{"compound": "Li3Cr3VO8", "space_group": "C2/m", "method": "r2SCAN+U", "net magnetic moment [μB/atom]": 0.1}
{"compound": "CaPd₃Ti₄O₁₂", "space_group": "Im-3", "method": "r2SCAN meta-GGA", "net magnetic moment [μB/atom]": 0.0}
{"compound": "Sr₂Ni₃Ge₂", "space_group": "R-3m", "method": "r2SCAN meta-GGA", "net magnetic moment [μB/atom]": 0.0}
{"compound": "SbAs3S6", "space_group": "P1", "method": "r2SCAN+D4", "net magnetic moment [μB/atom]": 0.0}
{"compound": "FeSbO₄", "space_group": "Cm", "method": "PBE+U", "net magnetic moment [μB/atom]": 0.3}
{"compound": "sulvanite-type Cu₃TaSe₄", "method": "r2SCAN+rVV10", "net magnetic moment [μB/atom]": 0.0}
{"compound": "RbCuO", "space_group": "I4/mmm", "method": "DFT (PBE)", "net magnetic moment [μB/atom]": 0.0}
{"compound": "HfIr2Cu", "space_group": "Fm-3m", "method": "r2SCAN meta-GGA", "net magnetic moment [μB/atom]": 0.0}
{"compound": "CsRbKTe₃", "space_group": "Amm2", "method": "r2SCAN meta-GGA", "net magnetic moment [μB/atom]": 0.0}
{"compound": "CsRb(SCN)₂", "space_group": "Pmm2", "method": "DFT (PBEsol)", "net magnetic moment [μB/atom]": 0.0}
{"compound": "TiTa₂O₆", "space_group": "P4₂/mnm", "method": "DFT (PBE)", "net magnetic moment [μB/atom]": 0.0}
{"compound": "Cs2PdSb2", "space_group": "P4/mmm", "method": "r2SCAN meta-GGA", "net magnetic moment [μB/atom]": 0.0}
{"compound": "Sr₂MnReO₆ double perovskite", "method": "r2SCAN meta-GGA", "net magnetic moment [μB/atom]": 0.4, "observed": "saturation moment per atom 0.28 μB (double perovskite, 4.2 K, at 5 T)"}
{"compound": "Li₂Mn₃O₆", "space_group": "C2/m", "method": "r2SCAN meta-GGA", "net magnetic moment [μB/atom]": 0.0}
{"compound": "NbMn6Ga2Ge4", "space_group": "P6/mmm", "method": "DFT (PBE)", "net magnetic moment [μB/atom]": 0.9}
{"compound": "MgMo₂O₇", "space_group": "R-3m", "method": "r2SCAN meta-GGA", "net magnetic moment [μB/atom]": 0.0}